Computed values

Q: What does r2SCAN+rVV10 give for PCl$_3$(ads) on β-Si$_3$N$_4$(0001), surface termination 6.0 NH$_2$/nm² + 6.0 NH/nm² (adsorbed without dissociation, 0.67/nm²)?
A: The shortest nonbonded distance from adsorbate P to surface N is 3.02 Å and the largest change in P-Cl bond length on adsorption is 0.041 Å.